First-principles data

β-Si3N4 (space group P63/m), Al on Si's site next to interstitial O, charge +1, spin 1, about C1 symmetry, nucleus: N with 2 Si at 1.73 to 1.75 Å and 1 Al at 1.83 Å, 3.0 Å from the atom with the most spin / DD-PBE0 on HSE06 geometries / isotropic ¹⁴N hyperfine coupling a 9.09 MHz / axial ¹⁴N hyperfine coupling b (A∥ = a + 2b) 11.4 MHz / net spin on the atom (in its Voronoi cell) 0.449 electrons
Si2N2O (space group Cmc21), Fe on Si's site, charge -1, spin 5/2, about C1 symmetry, nucleus: N with 2 Si at 1.67 to 1.68 Å and 1 Fe at 1.91 Å, 1.91 Å from the atom with the most spin / HSE06 / isotropic ¹⁴N hyperfine coupling a 5.62 MHz / axial ¹⁴N hyperfine coupling b (A∥ = a + 2b) 0.85 MHz / quadrupole coupling eQVzz/h of ¹⁴N -1.32 MHz / field-gradient asymmetry η 0.71 / net spin on the atom (in its Voronoi cell) 0.165 electrons / net s spin on the atom (in its PAW sphere) 0.010 electrons
AlN, antisite N on the Al sublattice, charge -3, spin 1/2, about C1 symmetry, nucleus: N with 1 N at 1.34 Å and 2 Al at 1.81 Å, 1.34 Å from the atom with the most spin / PBEsol on HSE06 geometries / isotropic ¹⁴N hyperfine coupling a 6.82 MHz / axial ¹⁴N hyperfine coupling b (A∥ = a + 2b) 19.1 MHz / quadrupole coupling eQVzz/h of ¹⁴N -3.61 MHz / net spin on the atom (in its Voronoi cell) 0.382 electrons
wurtzite GaN (space group P63mc), Cu on Ga's site, charge 0, spin 1, about Cs symmetry, nucleus: N with 3 Ga at 1.95 to 1.96 Å and 1 Cu at 1.99 Å, 1.99 Å from the atom with the most spin, mean of 2 alike / DD-PBE0 on HSE06 geometries / isotropic ¹⁴N hyperfine coupling a 15.6 MHz / axial ¹⁴N hyperfine coupling b (A∥ = a + 2b) 7.49 MHz / quadrupole coupling eQVzz/h of ¹⁴N 1.62 MHz / net spin on the atom (in its Voronoi cell) 0.326 electrons
monoclinic HfO2 (space group P2_1/c), defect pair of a N interstitial defect and a N interstitial defect, charge +1, spin 1/2, about C1 symmetry, nucleus: N with 1 N at 1.31 Å, 1 O at 1.38 Å and 3 Hf at 2.12 to 2.87 Å, part of the defect and with the most spin / r²SCAN on HSE06 geometries (remark: this charge is never the stable one; in a test radical the isotropic part was over 25% off the all-electron value) / isotropic ¹⁴N hyperfine coupling a 69.8 MHz / axial ¹⁴N hyperfine coupling b (A∥ = a + 2b) 21.9 MHz
β-Ga2O3, defect pair of N replacing O and a missing Ga atom, charge -1, spin 1/2, on the Ga site with 4 O at a mean 1.84 Å and the O site with 3 Ga at a mean 1.87 Å, about C1 symmetry, nucleus: N with 1 O at 1.34 Å and 2 Ga at 1.93 to 2.12 Å, part of the defect and with the most spin / PBEsol on HSE06 geometries (remark: this charge is never the stable one) / isotropic ¹⁴N hyperfine coupling a 19.2 MHz / axial ¹⁴N hyperfine coupling b (A∥ = a + 2b) 30.6 MHz / quadrupole coupling eQVzz/h of ¹⁴N -4.13 MHz / net spin on the atom (in its Voronoi cell) 0.601 electrons
4H-SiC (space group P6_3mc), defect pair of B replacing C and N replacing C, 4H polytype, charge +1, spin 1/2, on the hexagonal site of C and the quasi-cubic site of C, about C1 symmetry, nucleus: N with 4 Si at 1.89 to 1.91 Å, part of the defect, 3.09 Å from the atom with the most spin / HSE06 / isotropic ¹⁴N hyperfine coupling a -0.20 MHz / axial ¹⁴N hyperfine coupling b (A∥ = a + 2b) 0.33 MHz / quadrupole coupling eQVzz/h of ¹⁴N -0.30 MHz / field-gradient asymmetry η 0.72 / net spin on the atom (in its Voronoi cell) 0.004 electrons / net p spin on the atom (in its PAW sphere) 0.003 electrons